Simulation summary

| Formula | Space group | Theory | Remark | Formation energy from the elements [eV/atom] |
|---|---|---|---|---|
| La3Pt3InGa2 | Amm2 | rev-vdW-DF2 | doubtful: it includes the strain energy of another functional's geometry | -0.98 |
| Y2ScInN4 | R-3m | DFT-PBEsol | - | -1.40 |